DFT results

| Crystal | Symmetry | System | Theory | Remark | Cell spin magnetic moment [μB] | Largest local magnetic moment (spin contribution) [μB] |
|---|---|---|---|---|---|---|
| In2AlGaTe4 | P3m1 | Zn substituting for Al, 1 in 4 | r²SCAN+D3(BJ) | doubtful: the moment doesn't fit the electron count, so bands are partly filled on this k-mesh | 0.559 | 0.034 |
| In₃GaN₄ | P3m1 | neutral Ga vacancy, 32-atom cell | PBE+D3(BJ) | - | 3 | 0.781 |
| HgCd2STe2 | P3m1 | Bi substituting for Te (next to 1 Cd and 3 Hg), 1 in 8 | DFT-r2SCAN | doubtful: the moment doesn't fit the electron count, so bands are partly filled on this k-mesh | 0.666 | 0.162 |
| In₂Ga₂PAs₃ | R3m | neutral As self-interstitial, 32-atom cell | DFT-PBEsol | doubtful | 0.187 | 0.027 |
| WMoO₆ | Pm | vanadium on the W site, 1 in 4 | LDA+U | doubtful | 0.332 | 0.034 |
| LaYAl₂O₆ | R32 | Pb on the Al site, 1 in 8 | r²SCAN+rVV10 | - | 1 | 0.147 |
| Na₄SeSO₈ | F222 | N on the O site (4-fold site), 1 in 16 | DFT-PBEsol | - | 1 | 0.510 |
| alpha-Si₃N₄ | - | neutral N vacancy (site 2 of 4), 28-atom cell | PBEsol+D3 | - | 1 | 0.215 |
| GeSi2 | Cm | neutral Si vacancy (site 8 of 8), 36-atom cell | DFT-HSE06 | - | 0.000 | 0.000 |
| marcasite-type RuSb₂ | Pnnm | neutral Ru-on-Sb antisite, under +0.8% of biaxial strain in the (001) plane, 24-atom cell | DFT-PBE | - | 1.011 | 0.565 |
| elpasolite Rb₂KFeF₆ | - | Sr on the K site, 1 in 4 | DFT-r2SCAN | - | 19 | 4.142 |
| GaVC₂ | R3m | W on the vanadium site, 1 in 7 | DFT-PBE | doubtful | 0.000 | 0.000 |